Compound & Space group & Method & Result \\
\hline
Cd$_2$Cl$_9$CuRb$_3$ & C2/m & r2SCAN+U+rVV10 & 4p orbital population per Rb atom (occupied states) 6.0; mean energy of the filled rubidium 4p states measured from the valence band edge -8.88 eV; 3d orbital population per Cu atom (occupied states) 9.3; mean energy of the filled copper 3d states measured from the valence band edge -3.44 eV; 4d orbital population per Cd atom (occupied states) 10; mean energy of the filled cadmium 4d states measured from the valence band edge -7.06 eV \\
N$_4$Sr$_4$Ti & P$\bar{1}$ & DFT (r2SCAN) & energy offset between the first and second valence bands 0.11 eV \\
F$_6$Fr$_2$Ge & P$\bar{3}$m1 & DFT (r2SCAN) & energy offset between the first and second valence bands 0.00 eV \\
N$_2$OZr$_2$ & Cc & hybrid DFT (HSE06) & calculated direct band gap 3.17 eV; calculated electronic band gap E$_g$ with SOC included 3.14 eV \\
Cu$_6$Sb$_4$Sr & P$\bar{6}$ & DFT (r2SCAN) & imaginary part of the interband dielectric function at 0.5 eV 131; imaginary part of the interband dielectric function at 0.75 eV 73; imaginary part of the interband dielectric function at 1 eV 40; imaginary part of the interband dielectric function at 1.25 eV 27; imaginary part of the interband dielectric function at 1.5 eV 22; imaginary part of the interband dielectric function at 2 eV 19 \\
CuZrTiSe4 & Imma & DFT (r2SCAN) & normalized first moment of the occupied Se 4p projected density of states about E$_F$ -3.69 eV \\
Cu$_2$Sc$_7$Te$_2$ & Imm2 & DFT (r2SCAN) & 5p orbital population per Te atom (occupied states) 4.6; normalized first moment of the occupied Te 5p projected density of states about E$_F$ -4.37 eV \\
Ag$_3$Al$_4$Ca$_2$Ga & P$\bar{4}$m2 & DFT (r2SCAN) & unscreened Drude plasma frequency ħω_p 5.72 eV; lowest bare plasma energy over all polarisations 4.93 eV; energy of the lowest-lying plasmon 12.04 eV; quasi-static Q$_{LSPR}$ (−ε$_1$/ε$_2$) at 633 nm 0.20; α$_s$ (opaque sample) 32 %; visible light transmittance of a 10 nm film 28 % \\
CaGe$_2$IrPt & I$\bar{4}$m2 & DFT (r2SCAN) & E$_{form}$ -0.7 eV atom⁻¹ \\
Au$_4$Ba$_2$GaGe$_3$ & P$\bar{4}$m2 & DFT (r2SCAN) & DOS(E$_F$) (with SOC) 0.43 per eV per atom \\
Cr$_2$MnRb$_2$Se$_6$ & C2/m & r2SCAN+rVV10 & electron effective mass along the b axis 0.82 m₀; effective mass m$_n$* for electrons 6° away from the a axis 0.97 m₀; effective mass of electrons at an angle of 6° to the normal of the ab plane 1.6 m₀ \\
OPd$_2$Y$_4$ & I4/mmm & DFT (r2SCAN) & 4d orbital population per Y atom (occupied states) 1.9; normalized first moment of the occupied Y 4d projected density of states about E$_F$ -1.99 eV; 4d orbital population per Pd atom (occupied states) 9.2; normalized first moment of the occupied Pd 4d projected density of states about E$_F$ -3.39 eV; 2p orbital population per O atom (occupied states) 4.9; normalized first moment of the occupied O 2p projected density of states about E$_F$ -5.94 eV \\
La$_6$MgRu$_2$ & C2/m & DFT (r2SCAN) & ⟨q$_{Bader}$⟩(La) 0.69 e; ⟨q$_{Bader}$⟩(Mg) -0.90 e; ⟨q$_{Bader}$⟩(Ru) -1.61 e \\
AgTi3S6 & P-31c & DFT (r2SCAN) & width of the photon-energy range with hyperbolic dispersion 0.09 eV; average imaginary part of the interband relative permittivity (800–2500 nm) 6.0 \\
FePd5Pt6 & Immm & DFT (r2SCAN) & Fe spin moment magnitude (with SOC) 3.55 μ_B; Pd spin moment magnitude (with SOC) 0.25 μ_B; Pt spin moment magnitude (with SOC) 0.29 μ_B; net spin moment with SOC 6.33 μB per formula unit \\
Ge$_2$ILa$_3$S$_8$ & C2/c & r2SCAN+rVV10 & ⟨q$_{Bader}$⟩(La) 1.97 e; ⟨q$_{Bader}$⟩(Ge) 1.43 e; ⟨q$_{Bader}$⟩(S) -1.02 e; ⟨q$_{Bader}$⟩(I) -0.60 e \\